{"compound": "Ca2CuCoN2", "space_group": "Pmmm", "method": "r2SCAN shifted to the HSE06 gap", "calculated absorption edge offset above Eg [eV]": 0.00, "E_onset (direct absorption, α = 10/μm) [eV]": 1.48, "ideal PCE at 0.5 μm absorber thickness (direct transitions only) [%]": 32.7}
{"compound": "Ta4W3Cr", "space_group": "P4/mmm", "method": "r²SCAN", "N(EF) [per eV per atom]": 0.73}
{"compound": "Eu5Sn2As6", "space_group": "Pbam", "method": "r2SCAN+rVV10", "Vzz at the Sn nucleus [×10²¹ V/m²]": -3.18, "Sn-site field-gradient asymmetry parameter": 0.18}
{"compound": "Ba11Os4O24", "space_group": "I41/a", "method": "HSE06", "calculated band gap Eg [eV]": 1.33}
{"compound": "BaTm6Ge7O24", "space_group": "P21/m", "method": "r²SCAN", "electron band mass [m_e]": 0.45}
{"compound": "Sr2InSn5", "space_group": "Immm", "method": "r²SCAN", "real part of the dielectric function at 633 nm": -23, "imaginary part of the dielectric constant at a wavelength of 633 nm": 16}
{"compound": "Li3(TeO3)(OH)", "space_group": "P21/m", "method": "r2SCAN+rVV10", "effective mass of electrons in the layer plane [m_e]": 1.8, "DOS effective mass md* of the conduction band [m_e]": 2.5, "effective DOS Nc (T = 300 K) [cm^-3]": 9.8e+19, "energy distance from the lowest conduction band to the next [eV]": 0.20, "effective mass of a hole (m*h) [m_e]": 2.9, "in-plane effective mass of holes [m_e]": 4.5}
{"compound": "Mg14MnAl", "space_group": "Amm2", "method": "r²SCAN", "Mn magnetic moment [μ_B]": 4.22, "Al magnetic moment [μ_B]": -0.05}
{"compound": "EuO2", "space_group": "C2/m", "method": "r²SCAN", "shortest O–O distance [angstrom]": 1.47, "Eu–O nearest-neighbor distance [angstrom]": 2.30}
{"compound": "NaCl-type PuAs", "method": "r2SCAN+rVV10", "average volume per atom [A^3/atom]": 26.0}
{"compound": "LaPd2BiAs", "space_group": "P4/nmm", "method": "r²SCAN", "Vzz at the La nucleus [×10²¹ V/m²]": -4.68, "La-site field-gradient asymmetry parameter": 0.00, "magnitude of e²qQ/h at the La site [MHz]": 23.3, "highest La NQR frequency [MHz]": 5.00, "Vzz at the Bi nucleus [×10²¹ V/m²]": 9.11, "Bi-site field-gradient asymmetry parameter": 0.00}
{"compound": "Y2CuGaGe2", "space_group": "Pmm2", "method": "r²SCAN", "ρλ along the worst axis [×10⁻¹⁶ Ω m²]": 23.3}
{"compound": "LaCuSbO", "space_group": "P4/nmm", "method": "r²SCAN", "CIELAB lightness L*": 55, "color coordinate a*": -3, "CIE b*": -18, "C*": 18}
{"compound": "Sc3CoBi", "space_group": "P21/m", "method": "r²SCAN", "Sc 3d PDOS at EF (states/eV/Sc atom)": 0.71, "Co 3d PDOS at EF (states/eV/Co atom)": 0.46, "Bi 6s PDOS at EF (states/eV/Bi atom)": 0.010, "Bi 6p PDOS at EF (states/eV/Bi atom)": 0.12}
{"compound": "ZrNb2Ga2", "space_group": "P4/mbm", "method": "r²SCAN", "shear modulus of elasticity [GPa]": 100, "Young's modulus (Y) [GPa]": 247, "Poisson's ratio ν": 0.23, "ρ [g/cm³]": 7.84, "B [GPa]": 155, "universal anisotropy index A^U": 0.14}
{"compound": "Tl3Sc2InSe6", "space_group": "C2/m", "method": "r2SCAN+rVV10", "average volume per atom [A^3/atom]": 26.1}
{"compound": "TlPuGe2Br8", "space_group": "P-1", "method": "r2SCAN+rVV10", "abs(m_spin) on Pu (SOC) [μ_B]": 4.64, "total spin magnetic moment with spin-orbit coupling [μB per formula unit]": 4.86}
{"compound": "ScPdPtIn", "space_group": "F-43m", "method": "r²SCAN", "interband contribution to ε2 at 3 eV": 7.9, "interband contribution to ε2 at 5 eV": 11}
{"compound": "C18H20CuN6O14", "space_group": "P-1", "method": "r2SCAN+rVV10", "magnetic moment per atom [μ_B/atom]": 0.02}
{"compound": "Fe14AlGe", "space_group": "Cmmm", "method": "r²SCAN", "shortest Fe–Fe distance [angstrom]": 2.45, "Fe–Al nearest-neighbor distance [angstrom]": 2.50, "Fe–Ge nearest-neighbor distance [angstrom]": 2.50}
{"compound": "ZrMnP", "space_group": "Pnma", "method": "r²SCAN", "C11 [GPa]": 298, "C12 [GPa]": 123, "C13 [GPa]": 72.2, "C22 [GPa]": 283, "C23 [GPa]": 94.6, "C33 [GPa]": 277}
{"compound": "SrSnO3", "space_group": "C2/c", "method": "r²SCAN", "mean Sr Bader volume [Å3]": 17.7, "mean Sn Bader volume [Å3]": 10.7, "mean O Bader volume [Å3]": 15.9}
{"compound": "Ni7Ga", "space_group": "P-6m2", "method": "r²SCAN", "enthalpy of formation [eV atom⁻¹]": -0.09}
{"compound": "Au3Zn2Ga2", "space_group": "C2/m", "method": "r²SCAN", "interband contribution to ε2 at 3 eV": 9.6, "interband contribution to ε2 at 5 eV": 4.3}